At the DFT (r2SCAN) level, KMoOF2 in P4/mmm shows an atomic volume of 14.2 Å³/atom. At the DFT (r2SCAN) level, intermetallic LaMgAl2 in Cmcm, #63 shows an atomic volume of 23.6 Å³/atom. According to r2SCAN+U, Li3Ni3FeO8 in C2/m has a site magnetic moment (max.) of 3.98 Bohr magnetons, a magnetization of 0.26 T and a ferromagnetic stabilization energy relative to the lowest competing magnetic order of -27 meV per magnetic atom. At the r2SCAN+D4 level, PoSeS in Cm, #8 shows an atomic volume of 28.5 Å³/atom. At the DFT-PBE level, intermetallic Gd2MgPd2 in P4/mbm, #127 shows a magnetic moment per atom of 0.00 μ_B/atom. At the DD-r2SCANH with spin-orbit coupling level, Cd2TaO3(BO3) in Cmcm shows an E_g^dir − E_g (DD-r2SCANH) of 0.07 eV. At the DFT (r2SCAN) level, Ac2MnTcO6 (actinium manganese technetium oxide) in Pmna, #53 shows an enthalpy of formation of -2.80 eV atom⁻¹. At the DFT (r2SCAN) level, La2V2O3Te2 in I4/mmm, #139 shows a density ρ of 6.51 g/cm³, a ΔE vs. competing phases of 53 meV per atom and an E_coh per atom of 5.78 eV atom⁻¹. At the r2SCAN+U level, Na3Cr4O12 (sodium chromium oxide) in P1, #1 shows an atomic volume of 14.4 Å³/atom. At the r2SCAN+rVV10 level, ScCr4N5 (scandium chromium nitride) in I4/m, #87 shows a magnetic moment per atom of 0.00 μ_B/atom. According to r2SCAN+U, Tl2VO3 in P21/m has a density ρ of 7.82 g/cm³ and a ΔE vs. competing phases of 80 meV per atom. According to r2SCAN+U, CoFe3O6 (cobalt iron oxide) in Pc, #7 has an enthalpy of formation of -1.54 eV atom⁻¹. At the r2SCAN+U level, CrTeO3 in Pnma, #62 shows an enthalpy of formation of -1.45 eV atom⁻¹. At the r2SCAN+U level, Li3NiFe5F18 (lithium nickel iron fluoride) in P321, #150 shows a site magnetic moment (max.) of 4.07 Bohr magnetons, a magnetization of 0.81 T and a ferromagnetic stabilization energy relative to the lowest competing magnetic order of -15.9 meV per magnetic atom. According to DFT-PBE, Li2B3C3 in P63/mcm, #193 has a magnetic moment per atom of 0.00 μ_B/atom. According to DFT-PBE, As2O3 in P21/c has a magnetic moment per atom of 0.00 μ_B/atom. According to r2SCAN+rVV10, potassium hexafluoroprotactinate(V) in P-31c, #163 has an enthalpy of formation of -3.83 eV atom⁻¹. According to DFT (r2SCAN), intermetallic Ca3Ni5Ga in P-1, #2 (remark: metallic, and in good metals electrons carry most of the heat) has a Debye sound velocity of 3.07 km/s, a highest acoustic velocity v_max over all propagation directions of 5.38 km/s, a speed of the slowest acoustic mode in its slowest direction of 2.42 km/s, a polycrystalline acoustic impedance of 29.5 MRayl and a Cahill minimum thermal conductivity κ_min at 300 K of 0.86 W/m-K. According to DFT-PBE, LaNiSiH in I41md (element: H) has an average H binding energy of 0.19 eV atom⁻¹, a ΔV/V_0 on H insertion (V_0 = volume of the H-free host) of 1.5 %, an E_hull of the fully H-depleted phase (that phase excluded from the hull) of -28 meV per atom, a magnitude of the volume expansion relative to the H-free host of 1.5 % and an average binding energy E_b of hydrogen of 0.19 eV. According to DFT (r2SCAN), KSiBO4 in P31c has an atomic volume of 11.6 Å³/atom. According to DFT-PBE, DyNi4B4 (dysprosium nickel boride) in P42/n, #86 has a modulus of rigidity of 74 GPa and an E-modulus of 196 GPa. At the DFT (r2SCAN) level, Ni2MnGe (nickel manganese germanide) in Pmma, #51 shows a modulus of rigidity of 59 GPa and an E-modulus of 158 GPa. At the DFT-PBE level, intermetallic ScHf3Ni2 in Fmm2, #42 shows an atomic volume of 18.2 Å³/atom. According to HSEsol, Li2Mg3Te4 (lithium magnesium telluride) in P-42m, #111 has a theoretical energy gap of 3.15 eV. According to DFT (r2SCAN), intermetallic Lu2Ni2In in Cmmm, #65 has a bulk modulus B_0 of 92 GPa. According to r2SCAN+rVV10, HfRhBi in F-43m has an atomic volume of 21.4 Å³/atom. According to r2SCAN+rVV10, LiTlTe (lithium thallium telluride) in P4/nmm, #129 has a density ρ of 6.66 g/cm³ and an E_coh per atom of 2.89 eV atom⁻¹. At the LDA against the same mixture level, Ni3SiSe in P21/m, #11 (compare: mixture) shows a LDA energy relative to the mixture of competing phases of 54 meV per atom. According to DFT-PBE, intermetallic YRh5 in F-43m, #216 has a density ρ of 10.13 g/cm³, a ΔE vs. competing phases of 197 meV per atom, an E_coh per atom of 5.65 eV atom⁻¹ and a density of states at the Fermi energy of 1.86 per eV per atom. At the r2SCAN+U level, Ac2CoMnO6 (actinium cobalt manganese oxide) in P4/mmm, #123 shows an atomic volume of 12.3 Å³/atom. At the DFT (r2SCAN) level, KZnVO4 in Cc shows a modulus of rigidity of 20.1 GPa and an E-modulus of 51 GPa. At the DFT (r2SCAN) level, intermetallic Li2Ga in Cmcm, #63 shows a bulk modulus B_0 of 35 GPa.